HSE06 run on Cl on S's site in free-standing monolayer MoS2 (2H) under 2% biaxial tension finished: most stable charge state for EF at midgap = 1 e, q_max (stable charge states) = 1 e, most negative thermodynamically stable charge = 0.00 e
HSE06 run on Pd_W point defect in suspended monolayer 2H-WS2 finished: most stable charge state for EF at midgap = 0.00 e, q_max (stable charge states) = 1 e, most negative thermodynamically stable charge = -1 e
dielectric-dependent range-separated hybrid r2SCAN run on single K atom adsorbed on a suspended 2H-MoSe2 monolayer (remark: a further charge may be stable) finished: most stable charge state for EF at midgap = 1 e, q_max (stable charge states) = 1 e, most negative thermodynamically stable charge = 0.00 e
rev-vdW-DF2 run on free-standing hexagonal BN monolayer with one B atom replaced by Re finished: most stable charge state for EF at midgap = 0.00 e
HSE06 run on Cl_Se in free-standing monolayer Janus 2H-WSSe (remark: a further charge may be stable; a charge is only barely stable) finished: most stable charge state for EF at midgap = 1 e, q_max (stable charge states) = 1 e, most negative thermodynamically stable charge = -1 e
HSE06 run on titanium interstitial embedded in the layer of an unsupported 1T-HfS2 monolayer (remark: a further charge may be stable) finished: most stable charge state for EF at midgap = 2 e, q_max (stable charge states) = 2 e, most negative thermodynamically stable charge = 0.00 e
r2SCAN+rVV10 run on Hf on Se's site in free-standing monolayer 1T-HfSe2 (remark: a further charge may be stable) finished: most stable charge state for EF at midgap = 1 e
dielectric-dependent range-separated hybrid r2SCAN run on one Ge adatom on unsupported puckered single-layer GeSe (remark: a charge is only barely stable) finished: most stable charge state for EF at midgap = 0.00 e, q_max (stable charge states) = 2 e, most negative thermodynamically stable charge = -2 e
rev-vdW-DF2 run on a vacancy of Mo in free-standing monolayer MoSSe (Janus 2H) finished: most stable charge state for EF at midgap = 0.00 e
rev-vdW-DF2 run on substitutional Na on the In site in freestanding InSe monolayer (remark: a further charge may be stable) finished: most stable charge state for EF at midgap = 0.00 e
dielectric-dependent range-separated hybrid r2SCAN run on vacancy of Se beside a vacancy of Se across the layer in free-standing monolayer 2H-WSe2 finished: most stable charge state for EF at midgap = 0.00 e, q_max (stable charge states) = 0.00 e, most negative thermodynamically stable charge = -1 e
rev-vdW-DF2 run on substitutional Br on the S site in freestanding GaS monolayer finished: most stable charge state for EF at midgap = 1 e
dielectric-dependent range-separated hybrid r2SCAN run on complex of Mo_Te and an adjacent in-plane V_Te in a free-standing 2H-phase MoTe2 monolayer finished: most stable charge state for EF at midgap = 0.00 e, q_max (stable charge states) = 1 e, most negative thermodynamically stable charge = -1 e
rev-vdW-DF2 run on F_S in free-standing monolayer 1T-PtS2 finished: most stable charge state for EF at midgap = 0.00 e
rev-vdW-DF2 run on oxygen ad-atom on a free-standing TiS3 sheet one layer thick (remark: a further charge may be stable) finished: most stable charge state for EF at midgap = 0.00 e
HSE06 run on fluorine ad-atom on a free-standing GaSe sheet one layer thick finished: most stable charge state for EF at midgap = 0.00 e, q_max (stable charge states) = 1 e, most negative thermodynamically stable charge = -1 e
r2SCAN+rVV10 run on adjacent S vacancies on opposite sides of the layer in free-standing monolayer 1T-ZrS2 (remark: a further charge may be stable) finished: most stable charge state for EF at midgap = 2 e
rev-vdW-DF2 run on Sn on Si's site in free-standing monolayer MoSi2N4 finished: most stable charge state for EF at midgap = -1 e
dielectric-dependent range-separated hybrid r2SCAN run on cobalt-doped penta-PdSe2 monolayer, cobalt on the palladium site, free-standing finished: most stable charge state for EF at midgap = 0.00 e, q_max (stable charge states) = 1 e, most negative thermodynamically stable charge = -1 e
r2SCAN+rVV10 run on freestanding 1T-SnSe2 monolayer with one F adatom (remark: a further charge may be stable) finished: most stable charge state for EF at midgap = 0.00 e
r2SCAN+rVV10 run on freestanding 1T-ZrSe2 monolayer with one Se adatom finished: most stable charge state for EF at midgap = 0.00 e
rev-vdW-DF2 run on one F adatom on unsupported puckered single-layer GeS finished: most stable charge state for EF at midgap = -1 e
r2SCAN+rVV10 run on Ge_Se in free-standing monolayer 1T-PtSe2 finished: most stable charge state for EF at midgap = 0.00 e
dielectric-dependent range-separated hybrid r2SCAN run on oxygen vacancy in free-standing single-layer SnO (remark: a further charge may be stable) finished: most stable charge state for EF at midgap = 0.00 e, q_max (stable charge states) = 2 e, most negative thermodynamically stable charge = -2 e